First-principles data

LDA gives RbNaPb2F6 [P4/mmm] a volume of 19 Å³/atom.